Calculated properties

| crystal | space group | method | result |
|---|---|---|---|
| C3H4N6O | P21/c | r²SCAN+rVV10 | electron mass 14° off the [101] direction 3.8 m₀; electron m* (∥ b) 4.5 m₀; electron mass 21° off the [10−1] direction 8.7 m₀ |
| hexagonal CoPt3 | P-6m2, #187 | DFT-r2SCAN | calculated band gap Eg 0.00 eV |
| tetragonal Ca6Al2N | I4/mmm, #139 | DFT-r2SCAN | Fermi-level DOS projected onto Ca 3d orbitals (per eV per Ca atom) 0.45; Fermi-level DOS projected onto Al 3p orbitals (per eV per Al atom) 1.53; Fermi-level DOS projected onto N 2p orbitals (per eV per N atom) 0.020 |
| calcite-type ScBO3 | R-3c | DFT-HSE06 | calculated min. direct gap 6.30 eV; bandgap calculated with spin–orbit coupling (SOC) 6.30 eV |